{"compound": "wurtzite GaN", "space_group": "P63mc", "system": "+1.5% biaxial strain in (0001), no Poisson relaxation", "method": "PET-OMat-S (machine-learned potential)", "lowest zone-center optical phonon frequency (negative if imaginary) [cm-1]": 148.3}
{"compound": "B2 N1 P1", "space_group": "P-4m2", "method": "RPBE", "lowest zone-center optical phonon frequency (negative if imaginary) [cm-1]": 413.3}
{"compound": "tetragonal SrZrO3", "space_group": "I4/mcm", "method": "GGA-PBE", "lowest zone-center optical phonon frequency (negative if imaginary) [cm-1]": -87.89}
{"compound": "In1 Sn1", "space_group": "P63/mmc", "system": "-1% (11-20) biaxial strain", "method": "PBE+D3(BJ)", "lowest zone-center optical phonon frequency (negative if imaginary) [cm-1]": 73.14}
{"compound": "1T-SnSe2", "space_group": "P-3m1", "method": "PET-OMat-S+D3(BJ) (machine-learned potential)", "lowest zone-center optical phonon frequency (negative if imaginary) [cm-1]": 118.8}
{"compound": "Ag1 Br6 Na2 Y1", "space_group": "Fm-3m", "method": "MACE-MPA-0 (machine-learned potential)", "lowest zone-center optical phonon frequency (negative if imaginary) [cm-1]": -83.62}
{"compound": "Ba4 O15 Sr1 Zr5", "space_group": "Cmmm", "method": "rigid-ion Morse (force field)", "lowest zone-center optical phonon frequency (negative if imaginary) [cm-1]": 67.14}
{"compound": "GaSbO4", "space_group": "P3121", "method": "MACE-MPA-0 (machine-learned potential)", "lowest zone-center optical phonon frequency (negative if imaginary) [cm-1]": 25.84}
{"compound": "Ag3 Sn1", "space_group": "Pm-3m", "method": "MACE-MPA-0 (machine-learned potential)", "lowest zone-center optical phonon frequency (negative if imaginary) [cm-1]": 71.39}
{"compound": "O5 Se2 Si2 Y2", "space_group": "I4/mmm", "system": "P = 4 GPa", "method": "GGA-PBEsol", "lowest zone-center optical phonon frequency (negative if imaginary) [cm-1]": 68.05}
{"compound": "Hf1 O3 Sr1", "space_group": "P4/mbm", "system": "-4.5% biaxial strain in (110), no Poisson relaxation", "method": "PET-OMAD-S (machine-learned potential)", "lowest zone-center optical phonon frequency (negative if imaginary) [cm-1]": -91.81}
{"compound": "InAlN2", "space_group": "Pmn21", "system": "on the lattice of GaAlN2", "method": "SevenNet-l3i5 (machine-learned potential)", "lowest zone-center optical phonon frequency (negative if imaginary) [cm-1]": 89.53}
{"compound": "NaLaTi2Se6", "space_group": "P4/mmm", "method": "MACE-MPA-0 (machine-learned potential)", "lowest zone-center optical phonon frequency (negative if imaginary) [cm-1]": -60.15}
{"compound": "Mo3 N4 Ta3", "space_group": "P4mm", "system": "uniaxial [110] strain of +0.5%", "method": "r²SCAN", "lowest zone-center optical phonon frequency (negative if imaginary) [cm-1]": 71.42}
{"compound": "ScBi2BO6", "space_group": "R3", "method": "PET-OMat-S (machine-learned potential)", "lowest zone-center optical phonon frequency (negative if imaginary) [cm-1]": 86.71}
{"compound": "As3 Ga2 In4 Sb3", "space_group": "P3m1", "method": "PET-MAD-S 1.6 (machine-learned potential)", "lowest zone-center optical phonon frequency (negative if imaginary) [cm-1]": 25.87}
{"compound": "Ga1 In1 P1 Sb1", "space_group": "Pmm2", "method": "DFT-LDA", "lowest zone-center optical phonon frequency (negative if imaginary) [cm-1]": 48.00}
{"compound": "wurtzite Si0.5Ge0.5", "space_group": "P63mc", "system": "ε = +2.4% along [11-20], all other strain components zero", "method": "GGA-PBEsol", "lowest zone-center optical phonon frequency (negative if imaginary) [cm-1]": 65.07}
{"compound": "Al1 Ba1 Ge1", "space_group": "P-6m2", "system": "+2.25% (0001) biaxial strain", "method": "GGA-PBEsol", "lowest zone-center optical phonon frequency (negative if imaginary) [cm-1]": 48.73}
{"compound": "Ge1 Hf2 Si3 V2", "space_group": "Pm", "method": "PET-MAD-S 1.6 (machine-learned potential)", "lowest zone-center optical phonon frequency (negative if imaginary) [cm-1]": 118.2}
{"compound": "Al1 In3 N6 Sc2", "space_group": "Pmm2", "method": "PET-MAD-S 1.6 (machine-learned potential)", "lowest zone-center optical phonon frequency (negative if imaginary) [cm-1]": -200.0}
{"compound": "SnSiO4", "space_group": "I-4m2", "method": "MACE-MPA-0 (machine-learned potential)", "lowest zone-center optical phonon frequency (negative if imaginary) [cm-1]": -80.61}
{"compound": "Ag1 Bi1 Cl4", "system": "freestanding sheet, in the NaBiCl4 lattice", "method": "PET-OMat-S (machine-learned potential)", "lowest zone-center optical phonon frequency (negative if imaginary) [cm-1]": 20.40}
{"compound": "Ag1 Al1", "space_group": "Pmmn", "method": "EAM (force field)", "remark": "doubtful: it relaxed to a cell whose proportions differ from the given one's by over 8%", "lowest zone-center optical phonon frequency (negative if imaginary) [cm-1]": 88.83}
{"compound": "Al1 As1 B1 N1", "space_group": "P-6m2", "method": "PBE+D3", "lowest zone-center optical phonon frequency (negative if imaginary) [cm-1]": -115.2}
{"compound": "SnGeSi4", "space_group": "P3m1", "system": "+1.5% uniaxial strain along [1-100], other dimensions held", "method": "DFT-LDA", "lowest zone-center optical phonon frequency (negative if imaginary) [cm-1]": 62.36}
{"compound": "ordered Ta0.5Nb0.5N", "space_group": "Pmmn", "method": "PET-MAD-S 1.6 (machine-learned potential)", "lowest zone-center optical phonon frequency (negative if imaginary) [cm-1]": 29.42}
{"compound": "D022 TaAl3", "space_group": "I4/mmm", "system": "uniaxial [001] strain of -2%", "method": "PET-OMat-S (machine-learned potential)", "lowest zone-center optical phonon frequency (negative if imaginary) [cm-1]": 173.5}
{"compound": "alpha-cristobalite GeO2", "space_group": "P41212", "system": "-1.2% (001) biaxial strain", "method": "DFT-LDA", "lowest zone-center optical phonon frequency (negative if imaginary) [cm-1]": 75.15}
{"compound": "Bi1 Sb1 Sn1 Te4", "space_group": "I-4m2", "method": "MACE-MPA-0 (machine-learned potential)", "lowest zone-center optical phonon frequency (negative if imaginary) [cm-1]": -103.5}
{"compound": "ordered SnSe0.5Te0.5", "space_group": "R-3m", "system": "P = 1.5 GPa", "method": "PET-OMat-S (machine-learned potential)", "lowest zone-center optical phonon frequency (negative if imaginary) [cm-1]": 25.19}
{"compound": "N8 Si3 Ti3", "space_group": "P-6", "method": "GGA-PBE", "lowest zone-center optical phonon frequency (negative if imaginary) [cm-1]": 125.2, "ε_∞ (isotropic average)": 6.479, "directionally averaged long-wavelength refractive index": 2.545, "birefringence Δn (n_e − n_o)": 0.033}